At the r2SCAN+rVV10 level, the etch step CH3Cl(g) → CH3 (on 3 Ni) + Cl (on 3 Ni) (CH3Cl breaking its C-Cl bond) on (111)-oriented nickel with a clean surface (in-plane supercell area: 0.83 nm2) shows a Bader charge of the reacting C atom at the transition state of -0.03 e and a Bader charge of the reacting Cl atom at the transition state of -0.43 e.
According to r2SCAN + T-matrix and Boltzmann transport, substitutional Ir on the In site in bixbyite In2O3 (Ia-3) (S6-symmetric In site, q = +1, 1 unpaired electron(s), no free-carrier scattering) (remark: this method missed its lab check on dopants that give free carriers; the defect's scattering is probably a little low; leaves out scattering by the defect's spin or reorientation) has a lattice thermal conductivity at 300 K (1e17 defects/cm³) of 13.4 W/(m K), a lattice thermal conductivity at 300 K (1e18 defects/cm³) of 13.4 W/(m K), a lattice thermal conductivity at 300 K (1e19 defects/cm³) of 13.3 W/(m K), a lattice thermal conductivity at 300 K (1e20 defects/cm³) of 12.7 W/(m K) and a lattice thermal conductivity at 300 K (1e21 defects/cm³) of 9.34 W/(m K).
According to DFT (r2SCAN), Ga-on-Al substitutional defect near the amorphous Al2O3/amorphous In3GaZn2O8 heterointerface (interface 1, depth 0.5 Å into a-Al2O3, 4 oxygen neighbors) (remark: one site in one model; shallow levels aren't counted) has a stable charge across the gap of amorphous In3GaZn2O8 of 0.00 e.
At the transition-state theory with Eckart tunneling on ωB97M-V//ωB97X-D3(BJ) level, the exchange reaction WO2Cl2(g) + AlH(CH3)2(g) → WH(O)2Cl(g) + Al(CH3)2Cl(g) (remark: not checked against measurements; in ωB97M-V at 300 °C it's limited by collisions, so only an upper bound; overstated, as the saddle lies below the reactants) shows a log10 of the reaction probability per collision (100 °C, high-pressure limit) of 0.0, a log10 of the reaction probability per collision (200 °C, high-pressure limit) of 0.0, a log10 of the reaction probability per collision (300 °C, high-pressure limit) of 0.0 and a log10 of the reaction probability per collision (400 °C, high-pressure limit) of -0.3.
According to DFT-PBEsol, silicon interfacial diffusion at the coincidence-lattice interface of Rh(111) against Al-terminated Al2O3(0001) in its α phase (surface cell ratio 3:1, misorientation 30°, ε1 = -2.2% and ε2 = -2.2% in Al2O3) (remark: the same calculation in r2SCAN missed its lab check; an idealized interface; the cell's two interfaces act on each other across the thin layer) has a segregation energy from its most stable site in bulk Rh (negative if bound) of -0.40 eV.
According to rev-vdW-DF2, CH3CH(CH2)OH on the (111) surface of platinum has a shortest bond from adsorbate C to surface Pt of 2.08 Å, a shortest bond from adsorbate O to surface Pt of 2.27 Å, a C-C bond length within the adsorbate of 1.52 Å and a C-O bond length within the adsorbate of 1.47 Å.
At the DFT (r2SCAN) level, F migration by the interstitial mechanism in TiC (Fm-3m) (at rest F takes a site of C and pushes that atom out, at the highest saddle for diffusion in three dimensions, F next to 1 C and 3 Ti, host C displaced off the lattice sites) (remark: rough, from a coarse k-mesh) shows a relaxation volume of 13.2 Å³.
According to r2SCAN+rVV10, the reaction Ge-Ge + HCl → Ge-Cl + H-Ge of one molecule with one Ge-Ge bond in GeSe with an amorphous structure (at one 2.6 Å bond picked for a low transition state, with the attacked Ge bonded to 3 Se and 1 Ge, and the leaving Ge to 2 Se and 1 Ge at angles of 92° and 93° to the bond, with the molecule beside it, before it reacts) (remark: a learned potential made the glass) has a distance from the attacked Ge to the leaving Ge of 2.61 Å, a distance from the attacked Ge to the molecule's Cl of 3.49 Å, a distance from the molecule's Cl to the transferred H of 1.39 Å and a distance from the leaving Ge to the transferred H of 3.15 Å.
At the DFT (r2SCAN) level, lateral Mo transport along the coincidence interface of the (111) face of Rh with the Si-terminated (111) face of 3C-SiC (surface cell ratio 4:3, misorientation 30°, ε1 = 0.7% and ε2 = 0.7% in SiC) (remark: this method missed its lab check; an idealized interface) shows a migration barrier of the pair of substitutional Mo and a vacancy on Rh sites (along [-101]) of 2.19 eV and a migration barrier of the pair of substitutional Mo and a vacancy on Rh sites (along [1-21]) of 2.19 eV.
At the hybrid DFT (HSE06) level, a missing oxygen atom with 2 added hydrogen atoms near the Si(001)/Si4O5N2 interface (distance from interface 1 into the amorphous Si4O5N2: 1.5 Å) (remark: one site in one model; one charge is only metastable; the passivant doesn't stay bonded at the defect; this method missed its lab check) shows a transition level above valence band of Si (+2/0) of -0.22 eV.
According to r2SCAN+rVV10, (Be, Si) co-doped layered hexagonal GaN with 25% Be and 25% Si on the cation sites, layers held flat (σ = 0, single SQS configuration, Ga24Be12Si12N48) (remark: not checked against measurements) has a lattice constant a of 3.109 Å and a lattice constant c of 4.737 Å.
According to HSE06 ΔSCF, a Si atom (bonded to 1 H at 1.46 Å and 3 O at 1.63 to 1.65 Å; bonded to the added H; 2.0 Å into the amorphous SiO2 from the interface) at interstitial H (charge -1; 2.0 Å into the amorphous SiO2 from the interface) in a stack of SiO2 on Si0.5Ge0.5(001) strained to Si (remark: atoms' shifts narrowly missed their lab check; one small model of the interface; the alloy is an ordered stand-in; the frozen core made Si's shifts 12% too large in test molecules) has a core-level Si 2p binding-energy shift (relative to the same atom without the defect) of -0.42 eV.
According to DFT (r2SCAN), an O atom (bonded to 1 In and 2 Zn; 3.14 Å from the defect) at an O vacancy with one H 3.4 Å away (charge -1; as H on metal; the missing O was bonded to 3 In and 1 Zn; the metals nearest to the vacant site are In at 1.7 Å, In at 2.0 Å, In at 2.4 Å, In at 2.5 Å and Zn at 3.7 Å) in a-InZnO (In:Zn = 5:1) (remark: such values missed their lab check; a learned potential made the glass; the structure isn't a minimum in HSE06; it may ionize in a larger cell; metals trap two of the electrons, and in HSE06 such forms are almost never as stable as charge +1) has a quadrupole coupling C_Q of ¹⁷O of 3.91 MHz and a field-gradient asymmetry η of 0.35.
At the hybrid DFT (HSE06) level, Si on C's site near the interface of nitrided SiO2 on the polar faces of 4H-SiC (5.8 Å into the 4H-SiC from interface 2, the C face, (000-1), of 4H-SiC against nitrided SiO2, at a site bonded to 4 Si) (remark: one site in one model; shallow levels aren't counted) shows a stable charge with the Fermi level at the VBM of 4H-SiC of 1 e and a stable charge with the Fermi level at the CBM of 4H-SiC of 0.00 e.
According to transition-state theory on ωB97M-V//r2SCAN+rVV10, the ligand transfer F* + SiCl(CH3)3 → Cl* + SiF(CH3)3, which hands Cl to a top Hf atom (originally bonded to 6 F) on amorphous-state HfF4 (in-plane supercell area: 1.39 nm2) (remark: r2SCAN+rVV10 missed its lab check on barriers; one site of one small amorphous model) has a log10 of the rate constant of crossing the barrier in s⁻¹ (from the adsorbed state, 150 °C) of 5.7, a log10 of the rate constant of crossing the barrier in s⁻¹ (from the adsorbed state, 250 °C) of 7.0 and a log10 of the rate constant of crossing the barrier in s⁻¹ (from the adsorbed state, 350 °C) of 7.9.
According to hybrid DFT (HSE06), a defect pair of substitutional Nb on the Hf site and substitutional In on the Hf site in monoclinic HfO2 (charge -1, spin 1/2, about C1 symmetry, nucleus: O with 1 Nb at 1.94 Å, 1 Hf at 2.10 Å and 1 In at 2.13 Å, 1.94 Å from the atom with the most spin) has an isotropic ¹⁷O hyperfine coupling a of 4.58 MHz, an axial ¹⁷O hyperfine coupling b (A∥ = a + 2b) of -4.35 MHz, a net spin on the atom (in its Voronoi cell) of 0.026 electrons, a net s spin on the atom (in its PAW sphere) of -0.001 electrons and a net p spin on the atom (in its PAW sphere) of -0.002 electrons.
According to r2SCAN+rVV10, perovskite KTaO3:Na (1 Na_K per 8 f.u.) (at zero stress) (remark: not checked against measurements) has an energy relative to 0.875 perovskite KTaO3 + 0.125 perovskite NaTaO3 of 22.2 meV per formula unit.
According to PBE0-D3(BJ)/SMD//B3LYP-D4, the aqueous-phase water attack that cleaves the Si-O bond of a low-k carbon-doped oxide model (the Si(CH3)2(OH)-OH cluster) (microsolvated by 3 additional waters, in pure water, associative channel) (remark: this method missed its lab check; the change with temperature is unreliable) has a log10 of the Eyring rate per bond in s⁻¹ (80 °C, in pure water) of -8.3 and a log10 of the Eyring rate per bond in s⁻¹ (160 °C, in pure water) of -6.1.
According to harmonic transition-state theory on optB88-vdW//rev-vdW-DF2, Ni(iPr-amd)2* → Ni(CH3CH(CH3)NC(CH3)NC(CH3)CH3)(iPr-amd)* + H* on Al/Ni-terminated NiAl(110) with 2.4 CH3 per nm² preadsorbed (1.64 nm² cell, iPr-amd: N,N'-diisopropylacetamidinate) (remark: the same calculation in rev-vdW-DF2 missed its lab check on clean surfaces' barriers; the barrier may be far too high, as the path may not begin at the reactant's lowest pose; the surface itself rearranges; any barrier to entering the layer is left out; may be too fast, as any rise to the separated fragments isn't counted) has a log10 of the reaction probability per collision from the gas (300 °C, if the layer doesn't block it) of 0.0.
At the hybrid DFT (HSE06) level, Te on Si's site near the interface of pseudomorphic Si0.75Ge0.25 on Si(001) (2.0 Å into Si from interface 1, 4-fold Si-coordinated site) (remark: one site in one model) shows a net spin moment (charge state +2) of 0.00 μB, a length of the Te atom's shortest bond, to Si (charge state +2) of 2.616 Å and an intrinsic atomic orbital (IAO) charge of the Te atom (charge state +2) of 0.39 e.
According to DFT (r2SCAN), antipolar orthorhombic (Pbca) ZrO2 with Ca on 6.25% of the cation sites and W on 6.25% of the cation sites (stress-free, one quasi-random Zr28Ca2W2O64 cell) (remark: not checked against measurements) has a shortest edge of the pseudocubic cell of 5.052 Å, a middle edge of the pseudocubic cell of 5.107 Å and a longest edge of the pseudocubic cell of 5.265 Å.
According to hybrid DFT (HSE06), a defect pair of substitutional Ti on the Al site and substitutional Si on the Al site in AlN (charge +1, spin 1/2, about C1 symmetry, nucleus: Si with 4 N at 1.75 to 1.78 Å, part of the defect, 3.19 Å from the atom with the most spin) (remark: the isotropic part lacks core polarization) has a principal ²⁹Si hyperfine value (smallest in size) of -18.4 MHz, a principal ²⁹Si hyperfine value (middle in size) of -19.1 MHz and a principal ²⁹Si hyperfine value (largest in size) of -22.4 MHz.
According to HSE06 (relaxed in HSE06), an O vacancy occupied by a single H atom in amorphous In-Ga-Sn-O (In:Ga:Sn = 4:1:1) (EF at the CBM, chemical potentials referenced to ½O2 and ½H2) (remark: a learned potential made the glass; not checked against measurements) has a standard deviation over sites of the formation energy (charge +1) of 0.37 eV.
According to r2SCAN with semicore states, an O atom (bonded to 1 Ga and 3 Zn at 1.88 to 2.09 Å) in a-GaZnO (Ga:Zn = 1:1) (quenched sample no. 6, free of defects) (remark: such values missed their lab check; a learned potential made the glass) has a quadrupole coupling C_Q of ¹⁷O of -2.66 MHz.
According to r2SCAN on HSE06 geometries, the Si–vacancy pair in cubic diamond (C) (charge -1, spin 1/2, about C2h symmetry, nucleus: C with 4 C at 1.54 to 1.56 Å, 2.49 Å from the atom with the most spin, mean of 4 alike) has a net spin on the atom (in its Voronoi cell) of 0.011 electrons.
At the DFT (r2SCAN) level, an In atom (bonded to 5 O; to 6 O without the defect; 3.89 Å from the defect) at an O vacancy holding two H (charge +2; as one H on metal and a hydroxyl; the missing O was bonded to 2 In and 2 Ga; nearest metals Ga at 1.8 Å, Ga at 1.9 Å, In at 2.7 Å, In at 3.2 Å and Ga at 3.5 Å) in amorphous In-Ga oxide (In:Ga = 2:1) (remark: such values missed their lab check, which had only other elements; a learned potential made the glass; includes a lasting rearrangement of the glass) shows a quadrupole coupling C_Q of ¹¹⁵In of 149 MHz and a field-gradient asymmetry η of 0.51.
At the DFT (r2SCAN) level, substitutional Al on the B site in hexagonal BN (net magnetization 1 μB (q = -1), 0 μB (q = -2)) (remark: one charge is never the lowest (negative U); such values missed their lab check) shows an emission width at 0 K (hole capture at charge -2) of 0.58 eV.
According to r2SCAN with HSE06 band edges, substitutional Pb on the Ga site in Al7GaN8 (Cm) (alloy with an ordered atomic arrangement) (remark: such peaks were too low in GaN; this method missed its lab check on levels) has an emission peak if radiative (hole capture at charge 0) of 2.62 eV.
At the r2SCAN with a full core hole level, an O atom (neighbours Ga at 1.87 Å (which has 4 O), Ga at 1.89 Å (4 O), In at 2.11 Å (5 O); 2.23 Å from the defect) at an O vacancy (charge 0; the missing O was bonded to 3 Ga; nearest metals Ga at 1.5 Å, Ga at 1.6 Å, Ga at 2.3 Å, In at 3.1 Å and Ga at 3.4 Å) in amorphous In-Ga oxide (In:Ga = 1:5) (1 eV broadening, energy scale calibrated to ZnO's measured peak) (remark: such values missed their lab check; a learned potential made the glass) shows a peak energy of the O K-edge absorption (5th of 5 peaks) of 545.5 eV.
According to DFT (r2SCAN), an H atom (neighbours Zn at 1.74 Å (which has 3 O), In at 1.88 Å (4 O); nearest O at 2.88 and 2.92 Å) at an O vacancy holding one H (charge +1; as H on metal; the missing O was bonded to 1 In, 1 Ga and 1 Zn; nearest metals Zn at 1.8 Å, In at 2.0 Å, Ga at 2.5 Å, Ga at 3.3 Å and In at 3.7 Å) in a-InGaZnO4 model prepared by cooling at 3 K/ps (remark: such values missed their lab check, which had only other elements; a learned potential made the glass) has a quadrupole coupling C_Q of ²H of 0.073 MHz and a field-gradient asymmetry η of 0.01.
According to LAK on r2SCAN geometries, an In atom (bonded to 6 O at 2.12 to 2.33 Å) in amorphous mixed oxide of indium, gallium and zinc in the atomic proportions 2:1:3 (quenched sample no. 7, free of defects) (remark: such values missed their lab check, which had only other elements; a learned potential made the glass) has a quadrupole coupling C_Q of ¹¹⁵In of -192 MHz.
At the HSE06 ΔSCF level, a Ge atom (bonded to 3 Si at 2.41 to 2.43 Å; 2.1 Å from the defect's centre; 1.9 Å into the Si0.5Ge0.5 from the interface) at a Si vacancy (charge -2; 0.7 Å into the Si0.5Ge0.5 from the interface) in a stack of heteroepitaxial Si0.5Ge0.5 on Si(001) constrained to the substrate's in-plane lattice constant (remark: atoms' shifts narrowly missed their lab check; one small model of the interface) shows a core-level Ge 2p binding-energy shift (relative to the same atom without the defect) of -1.31 eV.